Relaxed structures from a DFT study of a regular Si-O bond near the interface of monoclinic HfO2(001) on amorphous SiO2

They can include metastable forms and reference structures, such as a clean host or a free molecule. Learned potentials proposed many of the starting structures, and made any amorphous part.

A reaction's end (HHf50O178Si39, net moment 1 μB), relaxed in r2SCAN:
268
Lattice="11.4649 0 0 0.1224 11.5557 0 0 0 26.6217" pbc="T T T"
O 10.486 1.831 0.098
O 0.52 4.082 0.051
O 2.877 8.649 0.084
O 7.93 8.839 0.106
O 3.446 11.323 0.092
O 1.176 6.732 0.202
O 6.144 4.17 0.299
O 2.77 2.301 0.509
O 9.627 5.302 0.518
O 0.583 9.308 0.512
O 7.448 0.251 0.616
O 5.459 7.018 0.743
Hf 5.673 11.405 0.687
Hf 3.55 6.786 0.936
Hf 9.988 9.018 0.974
Hf 0.772 2.233 1.222
Hf 7.751 4.495 1.242
Hf 9.115 0.789 1.401
Hf 4.719 3.199 1.388
Hf 0.125 5.587 1.582
Hf 2.399 10.097 1.553
O 3.601 4.909 1.744
Hf 6.818 7.994 1.68
O 1.185 0.314 1.775
O 8.301 2.689 1.805
O 5.844 9.732 1.886
O 10.626 7.358 2.001
O 5.465 1.448 2.36
O 10.123 10.692 2.395
O 0.905 3.774 2.539
O 7.739 6.169 2.46
O 3.281 8.35 2.564
O 10.807 1.748 2.738
O 8.608 8.673 2.723
O 6.286 4.023 2.82
O 1.656 6.273 2.836
O 3.848 10.966 2.781
O 3.536 2.859 3.226
O 10.313 5.117 3.22
O 8.134 0.562 3.28
O 1.239 9.737 3.275
O 5.881 7.586 3.496
Hf 0.204 0.005 3.659
Hf 7.136 2.297 3.687
Hf 2.614 4.626 3.701
Hf 9.491 6.976 3.714
Hf 4.829 9.354 3.754
Hf 3.964 1.058 4.027
Hf 1.767 7.936 4.139
Hf 8.658 10.307 4.101
Hf 10.858 3.359 4.151
Hf 6.311 5.692 4.173
O 1.929 0.786 4.409
O 8.851 3.036 4.504
O 4.313 5.4 4.474
O 6.644 10.045 4.452
O 11.222 7.556 4.578
O 5.856 1.32 5.032
O 1.306 3.644 5.092
O 8.214 5.939 5.11
O 10.541 10.558 5.052
O 3.643 8.256 5.163
O 11.145 1.479 5.342
O 6.595 3.785 5.381
O 2.064 6.089 5.435
O 8.945 8.399 5.374
O 4.362 10.73 5.356
O 3.586 2.047 5.896
O 10.494 4.406 5.943
O 1.359 8.985 5.932
O 8.267 11.315 5.924
O 5.951 6.588 6.057
Hf 1.587 1.737 6.289
Hf 8.478 4.053 6.341
Hf 6.267 10.979 6.301
Hf 3.927 6.359 6.393
Hf 10.844 8.63 6.355
Hf 9.888 0.428 6.722
Hf 5.305 2.755 6.713
Hf 0.768 5.064 6.787
Hf 7.695 7.356 6.787
Hf 3.104 9.658 6.758
O 8.98 2.257 7.149
O 4.335 4.526 7.131
O 6.694 9.131 7.079
O 2.14 11.453 7.064
O 11.344 6.878 7.263
O 6.191 1.06 7.664
O 1.64 3.353 7.694
O 10.876 10.285 7.661
O 8.579 5.655 7.754
O 3.994 7.96 7.774
O 4.773 10.542 7.95
O 0.088 1.284 7.958
O 7.006 3.627 7.981
O 9.349 8.198 8.032
O 2.442 5.91 8.09
O 8.812 0.097 8.513
O 4.252 2.434 8.53
O 2 9.299 8.541
O 11.127 4.7 8.593
O 6.681 7.052 8.678
Hf 7.879 1.889 8.935
Hf 5.689 8.837 8.938
Hf 1.09 11.129 8.904
Hf 3.307 4.196 8.997
Hf 10.235 6.518 9.071
Hf 4.691 0.62 9.318
Hf 0.098 2.884 9.351
Hf 7.14 5.192 9.398
Hf 9.384 9.857 9.364
Hf 2.489 7.559 9.469
O 2.696 0.28 9.705
O 7.39 9.588 9.694
O 5.104 4.948 9.789
O 9.597 2.409 9.909
O 0.551 7.012 9.995
O 11.286 10.122 10.23
O 6.581 0.851 10.255
O 1.929 3.222 10.277
O 8.976 5.376 10.37
O 4.444 7.766 10.383
O 5.109 10.247 10.53
O 0.458 1.01 10.572
O 7.28 3.303 10.568
O 2.872 5.587 10.737
O 9.724 7.943 10.708
O 4.243 1.77 11.065
O 8.995 11.001 11.11
O 11.14 3.909 11.202
O 2.121 8.797 11.157
O 6.774 6.166 11.448
Hf 4.818 5.988 11.509
Hf 2.327 1.252 11.572
Hf 9.098 3.608 11.615
Hf 7.038 10.562 11.592
Hf 0.123 8.274 11.728
Hf 10.631 0.001 11.855
Hf 6.044 2.061 11.94
Hf 1.343 4.664 11.919
Hf 3.886 9.443 11.935
Hf 8.437 7.102 12.34
O 7.576 8.802 12.3
O 3.086 11.141 12.337
O 4.935 4.062 12.567
O 1.463 6.83 12.627
O 11.014 9.854 12.748
O 9.679 1.697 12.835
O 2.464 3.079 12.799
O 7.336 0.543 13.008
O 3.994 7.545 12.987
O 0.767 0.692 13.15
O 7.572 3 13.12
O 9.254 4.963 13.09
O 10.495 7.062 13.134
O 5.516 10.166 13.195
Si 3.674 3.854 13.553
O 0.363 4.728 13.622
O 4.847 1.144 13.713
Si 8.293 1.663 13.71
Si 2.672 6.887 13.681
O 3.09 5.327 13.805
Si 10.51 5.58 13.928
O 8.152 7.025 14.345
O 1.638 9.836 14.294
H 4.498 1.783 14.375
Si 5.307 11.207 14.396
Si 0.949 11.342 14.474
O 4.006 3.153 14.953
O 2.278 7.46 15.134
O 10.917 11.136 15.121
O 8.24 1.626 15.345
O 4.101 10.635 15.29
O 10.38 5.431 15.541
O 8.927 9.285 15.522
O 6.419 11.541 15.51
O 1.78 0.442 15.637
Si 1.534 8.824 15.574
Si 8.273 7.789 15.734
O 11.432 8.661 15.886
Si 10.347 9.879 15.993
Si 6.954 1.233 16.293
O 6.795 7.904 16.361
Si 2.979 11.013 16.374
O 5.974 2.545 16.458
Si 4.604 3.415 16.453
O 4.696 5.019 16.625
O 2.272 9.603 16.8
O 9.112 7.067 16.961
Si 10.28 5.954 17.065
O 3.483 2.863 17.457
O 0.223 6.61 17.541
O 10.243 10.388 17.508
O 3.49 0.225 17.633
O 4.603 7.596 17.564
Si 6.09 8.262 17.749
O 7.26 0.704 17.788
Si 4.228 6.034 17.828
O 6.275 9.846 17.938
O 2.658 5.916 18.109
O 10.009 4.801 18.222
Si 3.09 1.606 18.389
O 1.512 1.583 18.697
Si 1.258 6.378 18.756
Si 7.036 11 18.782
O 5.075 5.505 19.099
O 6.674 7.593 19.119
Si 10.071 10.555 19.092
O 8.473 10.568 19.421
O 10.697 0.361 19.529
O 1.446 7.728 19.613
O 4.014 1.727 19.693
Si 10.723 4.417 19.663
O 0.666 5.22 19.716
Si 0.373 1.454 19.852
O 11.048 2.855 19.885
O 10.811 9.336 19.867
O 5.953 11.335 19.931
Si 6.157 6.325 19.975
O 7.406 5.383 20.311
Si 0.793 8.916 20.474
O 1.84 10.165 20.454
Si 4.838 0.781 20.712
O 9.823 4.837 20.945
O 1.171 1.035 21.225
O 5.404 6.741 21.36
O 5.879 1.698 21.523
O 3.673 0.03 21.589
Si 8.351 4.997 21.564
Si 2.191 11.271 21.605
O 5.223 4.155 21.975
O 0.596 8.478 22.028
O 7.769 3.592 22.188
Si 6.268 2.987 22.391
Si 5.017 5.672 22.515
O 8.303 6.207 22.667
O 1.702 10.623 23.031
O 3.532 5.806 23.077
Si 0.746 9.328 23.398
O 5.996 5.853 23.789
O 6.069 2.467 23.919
O 10.759 9.79 23.921
Si 7.391 6.615 23.965
O 7.106 8.174 24.243
O 10.135 0.685 24.317
O 11.234 2.977 24.412
O 1.704 4.677 24.363
Si 3.216 5.176 24.548
O 8.272 10.413 24.493
O 3.528 1.433 24.589
O 1.33 8.404 24.589
O 10.701 5.495 24.749
Si 9.806 10.751 24.789
Si 4.806 2.431 24.907
O 4.144 3.894 24.923
Si 0.324 4.354 25.063
Si 11.089 1.601 25.201
O 8.134 6.023 25.283
Si 7.264 9.416 25.293
O 1.123 1.058 25.665
O 3.454 6.235 25.686
O 5.932 10.201 25.713
Si 9.674 6.213 25.767
Si 2.755 1.091 25.978
O 10.131 7.722 25.997
Si 1.377 8.217 26.19
O 5.21 1.834 26.378
O 9.976 10.753 26.407

A reaction's end (HHf50O178Si39, net moment 1 μB), relaxed in r2SCAN:
268
Lattice="11.4649 0 0 0.1224 11.5557 0 0 0 26.6217" pbc="T T T"
O 0.517 4.073 0.044
O 10.485 1.823 0.095
O 2.865 8.637 0.073
O 7.924 8.833 0.107
O 3.44 11.314 0.083
O 1.159 6.724 0.181
O 6.143 4.162 0.298
O 2.769 2.29 0.505
O 9.629 5.292 0.519
O 0.576 9.302 0.5
O 7.442 0.242 0.624
Hf 5.665 11.399 0.697
O 5.443 7.01 0.751
Hf 3.532 6.776 0.936
Hf 9.983 9.011 0.969
Hf 0.771 2.227 1.215
Hf 7.751 4.484 1.239
Hf 9.114 0.78 1.399
Hf 4.72 3.19 1.387
Hf 2.397 10.091 1.541
Hf 0.123 5.579 1.572
O 3.599 4.893 1.736
Hf 6.813 7.979 1.676
O 1.181 0.306 1.766
O 8.3 2.679 1.803
O 5.85 9.721 1.889
O 10.62 7.347 1.99
O 5.467 1.44 2.365
O 10.124 10.682 2.392
O 0.906 3.768 2.535
O 7.74 6.158 2.459
O 3.285 8.35 2.555
O 10.807 1.742 2.734
O 8.606 8.664 2.72
O 6.288 4.014 2.82
O 1.671 6.273 2.8
O 3.854 10.962 2.767
O 3.541 2.851 3.228
O 10.323 5.111 3.225
O 8.14 0.553 3.286
O 1.244 9.732 3.268
O 5.886 7.576 3.498
Hf 0.329 11.553 3.649
Hf 7.138 2.288 3.687
Hf 2.611 4.617 3.687
Hf 9.488 6.965 3.707
Hf 4.831 9.346 3.746
Hf 3.969 1.049 4.026
Hf 1.768 7.927 4.122
Hf 8.662 10.295 4.097
Hf 10.852 3.347 4.15
Hf 6.314 5.681 4.172
O 1.931 0.783 4.398
O 8.849 3.033 4.5
O 4.316 5.389 4.461
O 6.649 10.03 4.453
O 11.221 7.559 4.551
O 5.864 1.306 5.036
O 10.546 10.543 5.043
O 1.306 3.629 5.094
O 8.219 5.921 5.114
O 3.643 8.242 5.154
O 11.145 1.461 5.333
O 4.367 10.718 5.348
O 6.597 3.774 5.384
O 2.055 6.071 5.389
O 8.942 8.379 5.372
O 3.592 2.034 5.9
O 1.361 8.956 5.925
O 8.279 11.284 5.934
O 10.491 4.371 5.956
O 5.953 6.577 6.055
Hf 1.588 1.727 6.281
Hf 8.474 4.045 6.349
Hf 10.845 8.614 6.339
Hf 6.276 10.954 6.298
Hf 3.919 6.349 6.367
Hf 9.905 0.41 6.713
Hf 5.316 2.738 6.718
Hf 3.103 9.645 6.748
Hf 0.771 5.055 6.774
Hf 7.696 7.335 6.789
O 2.13 11.435 7.029
O 8.965 2.224 7.127
O 4.354 4.518 7.12
O 6.705 9.111 7.091
O 11.305 6.844 7.216
O 10.882 10.265 7.646
O 6.216 1.036 7.664
O 1.655 3.342 7.709
O 8.571 5.644 7.77
O 4.005 7.945 7.767
O 0.1 1.287 7.946
O 4.78 10.516 7.939
O 7.018 3.612 7.998
O 2.438 5.917 7.998
O 9.347 8.185 8.034
O 8.84 0.077 8.535
O 4.269 2.412 8.529
O 2.015 9.305 8.526
O 11.167 4.7 8.614
O 6.66 7.026 8.693
Hf 7.914 1.865 8.911
Hf 5.669 8.81 8.94
Hf 1.088 11.113 8.876
Hf 3.298 4.192 8.953
Hf 10.233 6.5 9.061
Hf 4.707 0.596 9.294
Hf 0.172 2.891 9.383
Hf 7.113 5.199 9.448
Hf 2.491 7.533 9.445
Hf 9.39 9.819 9.36
O 2.709 0.265 9.654
O 7.39 9.558 9.704
O 5.089 4.815 9.835
O 9.647 2.433 9.865
O 0.518 7.116 9.905
O 11.273 10.11 10.208
O 6.593 0.839 10.27
O 2.044 3.152 10.321
O 8.999 5.352 10.386
O 4.438 7.748 10.396
O 0.462 0.972 10.547
O 7.348 3.283 10.547
O 5.13 10.217 10.54
O 2.777 5.631 10.555
O 9.687 7.903 10.738
O 4.321 1.635 11.078
O 2.126 8.752 11.166
O 8.98 10.915 11.16
O 11.277 3.868 11.251
Hf 2.322 1.188 11.528
Hf 4.692 5.913 11.519
O 6.765 6.045 11.501
Hf 9.236 3.608 11.593
Hf 7.055 10.445 11.602
Hf 0.129 8.197 11.723
Hf 6.131 2.213 11.811
Hf 10.771 11.49 11.839
Hf 3.885 9.385 11.934
Hf 1.595 4.576 12.073
Hf 8.411 7 12.347
O 7.469 8.712 12.321
O 3.029 11.075 12.293
O 4.99 3.858 12.646
O 1.51 6.759 12.622
O 11.042 9.791 12.72
O 9.642 1.618 12.792
O 7.198 0.638 12.886
O 2.552 2.854 12.893
O 3.999 7.512 13.041
O 0.718 0.708 13.129
O 7.621 3.041 13.063
O 9.307 4.938 13.094
O 5.458 10.413 13.14
O 10.527 7.024 13.153
O 4.798 1.499 13.583
Si 8.255 1.665 13.647
Si 4.007 2.978 13.607
O 0.409 4.668 13.665
Si 2.669 6.878 13.741
Si 10.566 5.545 13.936
O 2.943 5.305 14.132
O 8.147 6.998 14.35
O 1.574 9.965 14.335
Si 5.172 11.537 14.269
Si 0.834 11.432 14.501
H 2.416 4.979 14.88
O 10.77 11.17 15.043
O 2.237 7.588 15.128
O 3.911 11.035 15.109
O 3.842 3.215 15.167
O 8.21 1.634 15.275
O 6.141 0.212 15.426
O 10.401 5.402 15.548
O 8.914 9.253 15.539
Si 1.542 8.959 15.607
O 1.544 0.568 15.731
Si 8.264 7.756 15.745
O 11.457 8.788 16.001
Si 10.295 9.933 16.003
Si 6.91 1.355 16.257
Si 2.898 11.234 16.336
O 6.794 7.872 16.39
O 6.043 2.727 16.476
Si 4.632 3.537 16.53
O 4.744 5.149 16.65
O 2.363 9.75 16.775
O 9.107 7.031 16.961
Si 10.283 5.93 17.069
O 0.218 6.61 17.525
O 10.17 10.525 17.486
O 3.482 0.433 17.564
O 4.598 7.697 17.613
O 7.227 0.763 17.727
O 3.604 3.067 17.677
Si 6.108 8.308 17.767
Si 4.234 6.128 17.853
O 6.341 9.893 17.889
O 2.655 5.989 18.088
O 10.026 4.788 18.238
Si 3.115 1.745 18.45
O 1.53 1.72 18.729
Si 1.252 6.418 18.747
Si 7.04 11.072 18.748
O 5.048 5.597 19.145
Si 10.065 10.653 19.082
O 6.674 7.664 19.159
O 8.472 10.696 19.431
O 10.739 0.427 19.527
O 1.414 7.78 19.585
Si 10.736 4.453 19.694
O 0.676 5.263 19.722
O 3.982 1.734 19.792
O 10.799 9.408 19.824
Si 0.406 1.517 19.888
O 5.934 11.365 19.888
O 11.061 2.903 19.978
Si 6.158 6.387 20.007
O 7.403 5.426 20.317
Si 0.768 8.966 20.452
O 1.837 10.195 20.452
Si 4.845 0.771 20.748
O 9.823 4.902 20.956
O 1.212 1.06 21.243
O 5.427 6.771 21.413
O 5.904 1.677 21.553
Si 8.345 5.025 21.568
Si 2.207 11.277 21.619
O 3.822 11.547 21.628
O 5.233 4.156 21.969
O 0.558 8.513 22.001
O 7.776 3.606 22.174
Si 6.28 2.991 22.394
Si 5.022 5.667 22.528
O 8.289 6.217 22.688
O 1.694 10.626 23.035
O 3.531 5.792 23.077
Si 0.73 9.334 23.388
O 5.988 5.827 23.817
O 6.077 2.489 23.929
O 10.747 9.791 23.924
Si 7.373 6.608 23.987
O 10.121 0.683 24.317
O 7.079 8.166 24.259
O 11.227 2.97 24.406
O 1.693 4.676 24.355
Si 3.207 5.167 24.547
O 8.259 10.404 24.494
O 3.536 1.425 24.585
O 1.316 8.398 24.571
O 10.687 5.485 24.745
Si 9.791 10.749 24.79
Si 4.809 2.429 24.91
O 4.129 3.884 24.933
Si 0.316 4.347 25.056
Si 11.084 1.595 25.195
O 8.122 6.019 25.304
Si 7.251 9.412 25.299
O 1.121 1.054 25.654
O 3.444 6.228 25.685
O 5.921 10.199 25.722
Si 9.668 6.206 25.768
Si 2.753 1.085 25.969
O 10.123 7.716 25.991
Si 1.365 8.21 26.173
O 5.21 1.826 26.38
O 9.964 10.751 26.407

A reaction's end (HHf50O178Si39, net moment 1 μB), relaxed in r2SCAN:
268
Lattice="11.4649 0 0 0.1224 11.5557 0 0 0 26.6217" pbc="T T T"
O 0.519 4.089 0.049
O 10.481 1.84 0.1
O 2.867 8.653 0.082
O 7.923 8.842 0.106
O 3.44 11.328 0.092
O 1.161 6.74 0.188
O 6.143 4.174 0.307
O 2.767 2.305 0.511
O 9.625 5.309 0.519
O 0.576 9.316 0.509
O 7.445 0.257 0.619
Hf 5.67 11.41 0.682
O 5.44 7.023 0.759
Hf 3.528 6.788 0.94
Hf 9.981 9.026 0.972
Hf 0.767 2.243 1.221
Hf 7.749 4.501 1.247
Hf 9.112 0.798 1.403
Hf 4.715 3.201 1.39
Hf 2.393 10.105 1.55
Hf 0.117 5.596 1.576
O 3.593 4.906 1.74
Hf 6.807 8 1.679
O 1.178 0.324 1.776
O 8.298 2.696 1.812
O 5.838 9.741 1.888
O 10.616 7.365 1.999
O 5.46 1.453 2.369
O 10.117 10.7 2.396
O 0.896 3.787 2.537
O 7.733 6.177 2.464
O 3.276 8.365 2.563
O 10.801 1.758 2.741
O 8.6 8.682 2.724
O 6.284 4.029 2.83
O 1.662 6.291 2.805
O 3.838 10.976 2.787
O 3.53 2.866 3.231
O 10.309 5.127 3.225
O 8.13 0.57 3.286
O 1.229 9.748 3.272
O 5.881 7.598 3.502
Hf 0.196 0.014 3.658
Hf 7.131 2.303 3.695
Hf 2.604 4.636 3.689
Hf 9.48 6.984 3.714
Hf 4.823 9.364 3.754
Hf 3.959 1.067 4.032
Hf 1.758 7.946 4.128
Hf 8.651 10.314 4.103
Hf 10.842 3.367 4.153
Hf 6.307 5.701 4.177
O 1.921 0.797 4.41
O 8.839 3.045 4.514
O 4.307 5.415 4.459
O 6.637 10.056 4.457
O 11.212 7.572 4.569
O 5.853 1.328 5.047
O 1.292 3.651 5.09
O 8.209 5.944 5.121
O 10.533 10.564 5.052
O 3.63 8.265 5.157
O 11.133 1.483 5.347
O 6.588 3.794 5.4
O 2.045 6.093 5.39
O 8.933 8.404 5.377
O 4.358 10.738 5.362
O 3.581 2.055 5.904
O 1.351 8.99 5.931
O 8.263 11.315 5.933
O 10.477 4.403 5.954
O 5.941 6.599 6.058
Hf 1.578 1.75 6.285
Hf 10.834 8.642 6.349
Hf 6.263 10.983 6.308
Hf 8.464 4.059 6.362
Hf 3.908 6.376 6.364
Hf 9.882 0.435 6.728
Hf 5.302 2.757 6.726
Hf 0.756 5.08 6.771
Hf 7.684 7.36 6.793
Hf 3.091 9.674 6.755
O 4.332 4.535 7.106
O 6.687 9.138 7.089
O 2.135 11.473 7.064
O 8.952 2.25 7.154
O 11.315 6.882 7.247
O 6.195 1.058 7.687
O 1.631 3.367 7.69
O 10.866 10.292 7.662
O 8.561 5.665 7.778
O 3.989 7.976 7.762
O 0.079 1.297 7.964
O 7.003 3.629 8.021
O 2.424 5.944 7.992
O 9.338 8.207 8.036
O 4.763 10.554 7.963
O 8.801 0.097 8.533
O 4.253 2.44 8.544
O 1.999 9.336 8.538
O 11.134 4.714 8.603
O 6.653 7.059 8.686
Hf 7.864 1.879 8.945
Hf 3.288 4.223 8.939
Hf 5.665 8.849 8.94
Hf 1.099 11.156 8.912
Hf 10.221 6.523 9.07
Hf 4.684 0.63 9.335
Hf 0.112 2.896 9.363
Hf 7.101 5.226 9.445
Hf 2.479 7.562 9.436
Hf 9.399 9.851 9.361
O 2.696 0.317 9.72
O 7.391 9.581 9.703
O 5.08 4.891 9.793
O 9.584 2.438 9.883
O 0.531 7.048 9.969
O 11.282 10.15 10.22
O 6.541 0.89 10.33
O 1.973 3.221 10.28
O 8.97 5.389 10.412
O 4.415 7.803 10.373
O 2.806 5.669 10.533
O 0.463 1.028 10.589
O 7.276 3.316 10.617
O 5.13 10.254 10.556
O 9.72 7.935 10.716
O 4.277 1.734 11.124
O 8.993 10.964 11.139
O 11.169 3.871 11.208
O 2.105 8.773 11.162
Hf 4.701 5.976 11.496
O 6.738 6.138 11.464
Hf 2.326 1.28 11.618
Hf 9.155 3.601 11.621
Hf 7.074 10.456 11.599
Hf 0.145 8.22 11.747
Hf 6.042 2.237 11.93
Hf 1.437 4.678 11.89
Hf 3.865 9.417 11.935
Hf 10.775 11.524 11.857
Hf 8.44 7.012 12.321
O 7.598 8.755 12.315
O 3.056 11.13 12.314
O 5.02 4.043 12.611
O 1.562 6.749 12.658
O 11.037 9.818 12.733
O 9.63 1.638 12.809
O 2.511 3.123 12.841
O 7.214 0.604 12.897
O 4.013 7.541 13.007
O 7.58 3.02 13.148
O 9.296 4.935 13.107
O 10.541 7.017 13.118
O 0.748 0.731 13.163
O 5.51 10.222 13.154
Si 3.687 4.01 13.579
O 0.414 4.69 13.59
O 4.862 1.198 13.677
Si 8.245 1.634 13.674
Si 2.742 6.828 13.769
Si 10.578 5.543 13.924
H 4.483 1.876 14.314
O 3.21 5.375 14.321
O 8.172 7.003 14.322
O 1.607 9.92 14.316
Si 5.274 11.261 14.36
Si 0.914 11.409 14.509
O 4.077 3.144 14.917
O 2.266 7.552 15.131
O 10.864 11.175 15.101
O 4.04 10.718 15.228
O 8.222 1.549 15.298
O 10.443 5.419 15.535
O 8.915 9.282 15.491
O 6.396 11.511 15.483
Si 1.519 8.89 15.578
O 1.727 0.508 15.683
Si 8.284 7.775 15.709
O 11.42 8.712 15.901
Si 10.315 9.908 15.982
Si 6.945 1.189 16.278
O 6.811 7.882 16.348
Si 4.629 3.399 16.43
Si 2.959 11.069 16.364
O 5.989 2.504 16.47
O 4.779 4.986 16.672
O 2.265 9.66 16.805
O 9.135 7.058 16.926
Si 10.31 5.955 17.054
O 3.485 2.872 17.43
O 0.238 6.63 17.542
O 10.188 10.426 17.491
O 3.514 0.25 17.617
O 4.622 7.57 17.561
Si 6.109 8.232 17.741
O 7.286 0.655 17.762
Si 4.246 6.007 17.834
O 6.295 9.815 17.943
O 2.669 5.9 18.089
O 10.029 4.807 18.213
Si 3.104 1.627 18.377
O 1.527 1.588 18.694
Si 1.281 6.379 18.748
Si 7.047 10.978 18.781
O 5.05 5.508 19.146
O 6.696 7.562 19.109
Si 10.07 10.563 19.084
O 8.478 10.564 19.447
O 10.707 0.365 19.521
O 1.476 7.726 19.612
O 4.027 1.748 19.683
Si 10.736 4.423 19.657
O 0.678 5.227 19.712
Si 0.383 1.459 19.844
O 10.834 9.335 19.823
O 11.059 2.861 19.877
O 5.953 11.342 19.911
Si 6.163 6.316 19.986
O 7.407 5.362 20.315
O 1.852 10.171 20.443
Si 0.808 8.919 20.455
Si 4.846 0.791 20.697
O 9.83 4.838 20.94
O 1.176 1.04 21.219
O 5.436 6.748 21.382
O 5.89 1.698 21.516
O 3.68 0.042 21.575
Si 8.359 4.988 21.564
Si 2.199 11.277 21.594
O 5.233 4.156 21.982
O 0.59 8.495 22.012
O 7.78 3.585 22.197
Si 6.276 2.984 22.391
Si 5.028 5.673 22.522
O 8.306 6.2 22.668
O 1.71 10.63 23.021
O 3.54 5.809 23.079
Si 0.746 9.34 23.385
O 5.999 5.848 23.805
O 6.067 2.46 23.918
O 10.762 9.806 23.914
Si 7.393 6.613 23.965
O 7.108 8.174 24.241
O 10.126 0.696 24.32
O 11.229 2.985 24.412
O 1.706 4.677 24.359
Si 3.218 5.178 24.547
O 8.271 10.414 24.491
O 3.525 1.436 24.59
O 1.324 8.416 24.58
O 10.704 5.505 24.75
Si 9.803 10.758 24.786
Si 4.805 2.433 24.906
O 4.146 3.897 24.926
Si 0.325 4.361 25.06
Si 11.082 1.61 25.201
O 8.135 6.026 25.286
Si 7.263 9.416 25.289
O 1.117 1.067 25.666
O 3.448 6.235 25.69
O 5.931 10.204 25.712
Si 9.673 6.22 25.766
Si 2.749 1.098 25.978
O 10.126 7.731 25.995
Si 1.367 8.226 26.181
O 5.208 1.837 26.38
O 9.971 10.76 26.405
